Simulation summary

r²SCAN predicts that monoclinic Pa6C5H [C2/m] has a mean interband ε2 from 800 to 2500 nm of 17.
r2SCAN+rVV10 predicts that orthorhombic Np2KSe6 [Immm] has a colour CIELAB (L*) of 55, a colour CIELAB (a*) of -1, a colour CIELAB (b*) of -3 and a colour CIELAB (C*) of 3.
r²SCAN gives orthorhombic Hf3Sc5 [Pmm2] a log moment slope with log volume of 0.36 and a hydrostatic bulk modulus of 72.8 GPa.
r²SCAN gives hexagonal GaCoZr [P-62m] a mean Bader charge (Zr) of 1.50 e, a mean Bader charge (Co) of -0.55 e and a mean Bader charge (Ga) of -0.95 e.
r²SCAN predicts that tetragonal RhNi3Ca2P4 [P-4m2] has a volume of 14.7 Å³/atom.
r²SCAN predicts that orthorhombic SnCuZr [Pnma] has a field gradient Vzz (Zr) of -7.23 ×10²¹ V/m², a field gradient's asymmetry (Zr) of 0.12, a quadrupole coupling size (Zr) of 30.8 MHz, a highest NQR line (Zr) of 9.21 MHz, a field gradient Vzz (Cu) of -1.34 ×10²¹ V/m² and a field gradient's asymmetry (Cu) of 0.76.
r2SCAN+rVV10 predicts that tetragonal NbCs2SCl5 [I4mm] has a shear modulus of 8.1 GPa, a Young's modulus of 20.8 GPa, a Poisson ratio of 0.28, a density of 3.53 g/cm³, a hydrostatic bulk modulus of 16.0 GPa and a universal anisotropy index of 0.50.
r2SCAN+U gives triclinic VKHBP2O9 [P-1] a bulk over shear modulus of 1.71, a longitudinal sound speed of 6.40 km/s, a transverse sound speed of 3.67 km/s, a mean sound speed of 4.07 km/s, a Debye temperature of 538 K and a minimum lattice thermal conductivity of 1.5 W/(m K).